crystal & space group & case & functional & result \\
\hline
Al$_2$CuNiRu$_2$ & #99 & uniaxially strained by +0.5% along [100] & DFT (r2SCAN) & theoretical E$_{gap}$ 0.0 eV \\
MgAg2SiTeSe3 & Cm & Cm order with 67% unlike pairs & DFT (r2SCAN) & volume 27 Å3/atom \\